First-principles data

We ran LDA on an Au2Ag(010) slab (Immm, orthorhombic) (t_film = 4.1 Å) (remark: doubtful: it includes the strain energy of another functional's geometry) and found that its γ_surf is 1.38 J/m².

When In_Cd in ordered Cd0.5Zn0.5Te (P3m1, trigonal) (dopant: In, 11.1%) is calculated with r²SCAN, the a-axis lattice constant is 4.474 Å, the length of lattice vector c is 7.424 Å, the doped-site bond distance d_avg, averaged over the 4 nearest neighbours is 2.895 Å and the volume change per atom is 1.014 %.

When a ScIn2N3(100) slab (Cmc21, orthorhombic) (t_film = 16.0 Å) is calculated with PET-OMat-S+D3(BJ) (machine-learned potential), the γ_surf is 1.67 J/m².

When HfZr3 (P-6m2) is calculated with PBEsol, the C13 is 72.36 GPa, the C33 is 177.3 GPa, the C44 is 27.36 GPa, the Hill-averaged Poisson ratio is 0.341, the isotropic aggregate VP is 4.230 km/s and the speed of sound (shear waves, polycrystal) is 2.079 km/s.

We ran PBE on ScGa2AlO6 (R3, rhombohedral) and found that its a-axis lattice constant is 5.081 Å and its length of lattice vector c is 13.55 Å.

We ran PBEsol on a BaNiS2(100) slab (P4/nmm, tetragonal) (t_film = 6.5 Å) and found that its electron work function is 3.97 eV.

When an ordered In0.5Al0.5P0.5As0.5(11-20) slab (R3m, rhombohedral) (t_film = 10.2 Å) is calculated with LDA, the electron affinity χ is 4.48 eV.

We ran LDA on a neutral Rh-on-P antisite in Rh2P (Fm-3m) (24-atom cell) and found that its DOS within ~0.4 eV of EF is 0.571 states/eV per atom.

We ran PBEsol on Lu_Ce in CeMo2CSi2 (Cmmm, orthorhombic) (+1% biaxial strain in the (110) plane (indexed on the ordered cell), 1 in 4) (remark: doubtful) and found that its substitution energy is 0.58 eV.

When Vac_Te× (site 4 of 4) in ordered Sn0.2Ge0.8Se0.2Te0.8 (Cm, monoclinic) (30-atom supercell, elemental reference states) is calculated with PET-OMat-S (machine-learned potential) (remark: doubtful: it includes the strain energy of another functional's geometry), the energy of formation is 2.12 eV.

We ran MACE-MPA-0 (machine-learned potential) on ScInGa2Al4O12 (P1, triclinic) and found that its VRH shear modulus G is 72.99 GPa, its Young's modulus (Voigt–Reuss–Hill average) is 189.8 GPa, its maximum phonon frequency at Γ (simulation cell) is 763.5 cm⁻¹, its excess enthalpy over a mechanical mixture of Cm InGaAl2O6 and Cm ScGaAl2O6 is 2.640 meV/atom, its Hill-averaged Poisson ratio is 0.300 and its isotropic aggregate VP is 7.565 km/s.

We ran revPBE+D3 on MgIn2Sn (Cmmm, orthorhombic) (remark: doubtful) and found that its DOS within ~0.4 eV of EF is 0.423 states/eV per atom.

We ran r²SCAN on the (101) surface of KNi2Se2 (I4/mmm) (11.1 Å film) and found that its DOS within ~0.2 eV of EF is 1.048 states/eV per atom.

When the (110) surface of ZnO (F-43m) (11.5 Å film) is calculated with PBE, the electron affinity χ is 4.91 eV. In experiments on ZnO (wurtzite, P63mc), the electron affinity is 4.35 eV.

When Hf_Lu in YLuSe2F2 (R-3m, rhombohedral) (1 out of 4) is calculated with PBEsol (remark: doubtful), the net spin magnetization integrated over the cell is 0.098 μ_B and the max. atomic spin moment ms is 0.037 μ_B.

When the (101) surface plane of ZnGa2S4 (zinc gallium sulfide) (I-42m, tetragonal) (t_film = 4.6 Å) is calculated with PBEsol, the ionisation energy is 6.31 eV.